DFT results

* clean Ru(0001) single-crystal surface, ordered monolayer of the phosphonic acid C12H11O3P (R-PO(OH)2 → RPO3H* + ½ H2, R = biphenyl-4-yl), 3.97 molecules per nm², 2 per cell: optB88-vdW on rev-vdW-DF2 geometries (remark: not checked against measurements; noisy by about 0.05 eV) WF of the uncoated surface 5.33 eV